| Crystal | Symmetry | Functional | Result |
|---|---|---|---|
| PuScCl6 | C2/m, monoclinic | r2SCAN+rVV10 | electron effective mass along [10−1] 3.3 m_0 |
| RuNiVGe | I-4m2, tetragonal | r2SCAN+SOC | orbital moment per V atom (M ∥ c) 0.003 μB; orbital moment per Ni atom (M ∥ c) 0.020 μB; orbital moment per Ru atom (M ∥ c) 0.005 μB; orbital moment per V atom (M ∥ a) -0.006 μB; orbital moment per Ni atom (M ∥ a) 0.013 μB; orbital moment per Ru atom (M ∥ a) 0.006 μB |
| PtY2S | R-3m, rhombohedral | r2SCAN | ε2^inter(3 eV) 4.6; ε2^inter(5 eV) 9.7 |
| Cs2H2Po | C2/c, monoclinic | r2SCAN+rVV10 | electron effective mass along the b axis 0.61 m_0; conduction-band effective mass at 7° from the a axis 0.64 m_0; me* at 7° from the ab-plane normal 0.71 m_0 |
| K2CAsPO7 | P21/m | r2SCAN+SOC | spin splitting of the valence band 0.00 meV; α (VB spin splitting) 0.00 eV Å; conduction-band spin splitting 0.00 meV; CB spin-splitting coefficient α 0.00 eV Å |
| SnGa3 | Fm-3m, cubic | r2SCAN | Ga-4s N(EF) per eV per Ga atom 0.11; Ga-4p N(EF) per eV per Ga atom 0.35; Sn-5s N(EF) per eV per Sn atom 0.10; Sn-5p N(EF) per eV per Sn atom 0.31 |
| ZrI2Br | Ama2, orthorhombic | r2SCAN+rVV10 | DOS at the Fermi level 0.14 per eV per atom |
| GaZrSc2O | P4/mmm, tetragonal | r2SCAN | gallium 4p occupation number per atom 2.6; centroid of the occupied Ga 4p PDOS (EF = 0) -2.50 eV; oxygen 2p occupation number per atom 4.9; centroid of the occupied O 2p PDOS (EF = 0) -7.35 eV |
| Cs4LiMn3Br12 | Im-3m | r2SCAN+U+rVV10 | cesium 5p occupation number per atom 6.0; centroid of the occupied Cs 5p PDOS (EF = 0) -6.89 eV; manganese 3d occupation number per atom 5.2; centroid of the occupied Mn 3d PDOS (EF = 0) -3.83 eV; bromine 4p occupation number per atom 5.6; centroid of the occupied Br 4p PDOS (EF = 0) -1.84 eV |
| Ca3Si2O7 | P2_1/c, monoclinic | r2SCAN | electron DOS effective mass 0.54 m_0; conduction band effective density of states Nc at 300 K 1e+19 per cm³; energy difference between the first and second conduction bands 0.96 eV; mh 3.6 m_0; valence-band density-of-states effective mass 3.8 m_0; hole effective density of states (Nv) at 300 K 1.8e+20 per cm³ |
| RuFe4Sc | F-43m, cubic | r2SCAN | ΔEf -0.10 eV atom⁻¹ |
| TlRbSe2 | I4/mcm, tetragonal | r2SCAN+rVV10 | VBM-referenced center of mass of the occupied Se 4p partial DOS -1.34 eV |
| SrPbCN2Cl2 | Cm, monoclinic | r2SCAN | hole effective mass at 3° from the a axis 0.51 m_0; hole effective mass at 3° from the normal to the ab plane 4.4 m_0; mh* along b 6.4 m_0 |
| CeCrTiO6 | P42nm | r2SCAN+U | Curie point temperature 41 K; magnetic transition temperature (MFA) 52 K; ΘCW 52 K; energy span of the magnon dispersion 21 meV; spin-wave exchange stiffness D 64 meV Å²; exchange constant A 0.49 pJ/m |
| Y3Pt12Ga | P4/mmm | r2SCAN | resistivity–mean free path product along the worst axis 29.0 ×10⁻¹⁶ Ω m² |
| InVO5P | P-1, triclinic | r2SCAN+U shifted to the HSE06 gap | refractive index n (λ → ∞) 1.98; ion-clamped dielectric constant 3.94; refractive index at a wavelength of 589 nm 2.05; Δn (long-wavelength limit) 0.087; birefringence Δn at 589 nm 0.126; Abbe number Vd 17 |